First-principles data

[DFT (r2SCAN)] WTi2VC4 in R-3m, #166, W-site Zr, 1 of 4 replaced: electronic DOS in a window of about ±0.4 eV centered on the Fermi energy = 0.361 states/eV per atom
[DFT (LDA)] TiV3C2P2 in P3m1, #156: electronic DOS in a window of about ±0.4 eV centered on the Fermi energy = 0.400 states/eV per atom
[GFN1-xTB (tight binding)] Zr3TaSe8, nanosheet: electronic DOS in a window of about ±0.4 eV centered on the Fermi energy = 0.579 states/eV per atom
[rVV10] ZrTi2SnS8 in P2/m, #10: electronic DOS in a window of about ±0.4 eV centered on the Fermi energy = 0.163 states/eV per atom
[HSE12s] Pd4Si in Fdd2, #43: electronic DOS in a window of about ±0.4 eV centered on the Fermi energy = 0.308 states/eV per atom
[DFT (LDA)] TaWN2 in P3m1, #156, N-site Se (next to 4 W), Se doping level: 25%: electronic DOS in a window of about ±0.4 eV centered on the Fermi energy = 0.446 states/eV per atom
[DFT (PBEsol)] anti-CdCl2-type yttrium hypocarbide, neutral O in an interstitial position, 36-site supercell: electronic DOS in a window of about ±0.4 eV centered on the Fermi energy = 0.752 states/eV per atom
[r2SCAN+rVV10] Fe4CoNi15 in P4/mmm, #123, Fe-site Al (site 1 of 2), Al doping level: 12.5%: electronic DOS in a window of about ±0.4 eV centered on the Fermi energy = 0.682 states/eV per atom, spin polarization near the Fermi level = -59.69 %, net spin magnetization integrated over the cell = 46.3 Bohr magnetons, largest atomic spin magnetic moment = 3.238 Bohr magnetons
[DFT (PBEsol)] SiBi3O7 in P63, #173: electronic DOS in a window of about ±0.4 eV centered on the Fermi energy = 0.404 states/eV per atom
[DFT (r2SCAN)] Ru3RhPt2 in P3m1, #156: electronic DOS in a window of about ±0.4 eV centered on the Fermi energy = 1.020 states/eV per atom
[hybrid DFT (HSE06)] SnSi3C in Imm2, #44, C-site Ga (next to 4 Sn), 1 of 10 replaced: electronic DOS in a window of about ±0.4 eV centered on the Fermi energy = 0.055 states/eV per atom
[hybrid DFT (HSE06)] MgZrRhZn in F-43m, #216: electronic DOS in a window of about ±0.4 eV centered on the Fermi energy = 0.515 states/eV per atom
[DFT (r2SCAN)] Ta2Co3Al3 in P-4m2: electronic DOS in a window of about ±0.4 eV centered on the Fermi energy = 0.647 states/eV per atom, spin polarization near the Fermi level = -23.55 %, largest atomic spin magnetic moment = 1.577 Bohr magnetons
[DFT (PBEsol)] Nb2CrMn in P4/mmm, neutral Mn vacancy, 32-atom cell: electronic DOS in a window of about ±0.4 eV centered on the Fermi energy = 0.826 states/eV per atom
[DFT (LDA)] ordered In0.5Ga0.5P in P4/mmm, #123: electronic DOS in a window of about ±0.4 eV centered on the Fermi energy = 0.481 states/eV per atom
[DFT (r2SCAN)] Ru2CoCu in P-6m2: electronic DOS in a window of about ±0.4 eV centered on the Fermi energy = 0.973 states/eV per atom, spin polarization near the Fermi level = 13.73 %, largest atomic spin magnetic moment = 1.724 Bohr magnetons
[HSE06+D3(BJ)] MoReS4 in C2/m, #12: electronic DOS in a window of about ±0.4 eV centered on the Fermi energy = 0.263 states/eV per atom
[r2SCAN+SOC] Hf3Ti2TaN6 in C2/m, #12: electronic DOS in a window of about ±0.4 eV centered on the Fermi energy = 0.376 states/eV per atom
[hybrid DFT (HSE06)] BaPt2CuGa4 in R-3m, neutral Ba vacancy, 32-atom cell: electronic DOS in a window of about ±0.4 eV centered on the Fermi energy = 0.303 states/eV per atom
[rVV10] GeS (germanium(II) sulfide) in Amm2, #38, neutral H in an interstitial position, 24-site supercell: electronic DOS in a window of about ±0.4 eV centered on the Fermi energy = 0.157 states/eV per atom
[DFT (r2SCAN)] Sn2GeTe2Se2 in C2/m: electronic DOS in a window of about ±0.4 eV centered on the Fermi energy = 0.359 states/eV per atom, Voigt–Reuss–Hill shear modulus = 16.89 GPa, Young's modulus E in the Hill approximation = 45.18 GPa, highest phonon frequency at q = 0 for the cell used in the calculation = 179.9 1/cm, formation energy referenced to the C2/m phases of Sn2GeTe4 and Sn2GeSe4 = 23.15 meV atom⁻¹, Voigt-Reuss-Hill Poisson ratio ν_VRH = 0.338
[hybrid DFT (HSE06)] MnAu5Zn2 in Pbam, #55, neutral antisite Mn on the Zn sublattice, 32-site supercell: electronic DOS in a window of about ±0.4 eV centered on the Fermi energy = 0.260 states/eV per atom, spin polarization near the Fermi level = -11.01 %, net spin magnetization integrated over the cell = 22.68 Bohr magnetons, largest atomic spin magnetic moment = 4.513 Bohr magnetons
[DFT (PBEsol)] Ru6CoCuAl8 in P4/mmm, #123 (remark: doubtful): electronic DOS in a window of about ±0.4 eV centered on the Fermi energy = 0.604 states/eV per atom
[hybrid DFT (HSE06)] Cr3GeC in Cmcm, #63: electronic DOS in a window of about ±0.4 eV centered on the Fermi energy = 0.342 states/eV per atom, spin polarization near the Fermi level = -4.44 %, largest atomic spin magnetic moment = 2.555 Bohr magnetons
[DFT (PBEsol)] YScRhNi in F-43m, Nb substituting for Sc, 1 in 8: electronic DOS in a window of about ±0.4 eV centered on the Fermi energy = 0.678 states/eV per atom
[AM05] PdSn5 in Fmmm, #69, Sn-site Ga (site 1 of 3), 1 of 20 replaced: electronic DOS in a window of about ±0.4 eV centered on the Fermi energy = 0.430 states/eV per atom
[hybrid DFT (HSE06)] Ru2Pt5AgAl7 in Cm, neutral Ru vacancy (site 1 of 2), 45-atom cell: electronic DOS in a window of about ±0.4 eV centered on the Fermi energy = 0.417 states/eV per atom
[rVV10] HfNbSn2S8 in P3m1, V substituting for Sn (site 2 of 2), 1 in 6: electronic DOS in a window of about ±0.4 eV centered on the Fermi energy = 0.249 states/eV per atom, largest atomic spin magnetic moment = 0.411 Bohr magnetons
[DFT (r2SCAN)] VW5Mo6 in Immm, Re substituting for Mo (next to 2 V and 6 W), 1 in 12: electronic DOS in a window of about ±0.4 eV centered on the Fermi energy = 0.461 states/eV per atom
[DFT (PBEsol)] MgY2Rh4P3 in C222, Sb substituting for P (8-fold site), 1 in 9 (remark: doubtful: it relaxed to a cell whose proportions differ from the given one's by over 8%): electronic DOS in a window of about ±0.4 eV centered on the Fermi energy = 0.470 states/eV per atom
[hybrid DFT (HSE06)] Ti4GaGeN2 in P-6m2, #187, Ga-site Sn, 1 of 4 replaced: electronic DOS in a window of about ±0.4 eV centered on the Fermi energy = 0.367 states/eV per atom
[DFT (r2SCAN)] BaRh6Si4 in P-6m2, Ge substituting for Si (9-fold site), 1 in 12: electronic DOS in a window of about ±0.4 eV centered on the Fermi energy = 0.344 states/eV per atom